Calculated properties

GGA-PBEsol predicts that Ti3MoAl2 (space group P-3m1) has a lowest optical phonon at the zone centre (negative if imaginary) of 141.1 cm⁻¹.
GGA-PBEsol gives tetragonal intermetallic Zr4Zn3Al (space group No. 123) a lowest optical phonon at the zone centre (negative if imaginary) of 73.17 cm⁻¹.